Computed values

CsKTlSb (space group #38); r2SCAN+rVV10; energy above the convex hull: 53 meV atom⁻¹; cohesive energy: 2.14 eV atom⁻¹; calculated density: 4.71 g/cc; formation enthalpy with spin-orbit coupling: -0.451 eV atom⁻¹
Cs₄IrH₆ (space group #167); r2SCAN+rVV10; DOS(E_F) (with SOC): 0.19 per eV per atom
TlHP₂O₆ (space group #2); r2SCAN; electron effective mass in a direction tilted 7 degrees from the a axis: 0.79 m_e; electron effective mass along a direction 24° from [111]: 1.0 m_e; electron effective mass along a direction 6° from [11̄1]: 1.6 m_e
KCaBeF₅ (space group #15); r2SCAN; hole effective mass at 8° from [101̄]: 9.5 m_e; m*_h (∥ [101]): 23 m_e
Ti₂NbTe₆ (space group #12); r2SCAN+rVV10; logarithmic derivative of the magnetic moment with respect to volume: 3.44; modulus of hydrostatic compression: 28.2 GPa
YbMnF₆ (space group #2); HSE06; theoretical band gap: 3.32 eV
Rb₂GdCl₅ (space group #62); r2SCAN+rVV10; energy above the convex hull: 0.0 meV atom⁻¹; cohesive energy: 4.13 eV atom⁻¹; calculated density: 3.69 g/cc
AlPu3S6 (space group Cmc21); r2SCAN; m_e* along c: 8.8 m_e; effective electron mass in the a direction: 29 m_e
Ca₂HgPb (space group #225); r2SCAN; modulus of elasticity in shear: 29.6 GPa; modulus of elasticity in tension: 70.6 GPa; Poisson's ratio ν: 0.19; calculated density: 7.11 g/cc; modulus of hydrostatic compression: 38.3 GPa; universal anisotropic index: 0.02
PrZnSn (space group #194); r2SCAN; maximum ρλ over the transport axes: 102 ×10⁻¹⁶ Ω m²
V₄AlC₂Sb (space group #187); r2SCAN; DOS(E_F) (with SOC): 0.58 per eV per atom
CaPtP₂ (space group #10); r2SCAN; E_f: -1.02 eV atom⁻¹